DFT results

Within HSE06, Mo on a lattice site in diamond (C) (global-minimum configuration found for each charge state) is found to have an elastic dipole P at charge 0, with P_ij = P δ_ij (positive for expansion of the host) of 41.3 eV.